Simulation summary

Mg replacing In near the interface of an amorphous HfO2 layer on amorphous In3GaZn2O8 (1.1 Å deep in the a-In3GaZn2O8 layer measured from interface 2, bonded to 6 O) was studied in TASK (remark: one site in one model; one charge is only metastable; the glass itself may hold the carrier; not converged with the cell's size; the same calculation in HSE06 missed its lab check), where its transition level above valence band of amorphous In3GaZn2O8 (0/-1) equals -0.07 eV. O interstitial near the amorphous Al2O3/amorphous In3GaZn2O8 interface (0.3 Å into amorphous Al2O3 from interface 1, bonded to 3 Al at charge 0 and to 3 Al + 1 In at charge -2) was studied in HISS (remark: one site in one model; the defect moves or rebonds away from this site; the same calculation in HSE06 missed its lab check), where its transition level above valence band of amorphous In3GaZn2O8 (0/-2) equals 2.61 eV.